Calculated properties

LDA predicts that a 2D slab of AlBP2 has a calculated energy band gap of 1.63 eV.
GGA-PBE predicts that Si3C2 in Cm, monoclinic (under uniaxial strain of +1.6% in the [010] direction) has a calculated energy band gap of 0.00 eV.
LDA predicts that BaH2 in Fm-3m, cubic has a calculated energy band gap of 0.96 eV.
GGA-PBEsol gives AgInTe2 in R3m, rhombohedral (-2.4% biaxial (11-20) strain at constant perpendicular cell length) a calculated energy band gap of 0.00 eV. Experiment gives unstrained AgInTe2 (I-42d) a band gap of 0.93 eV.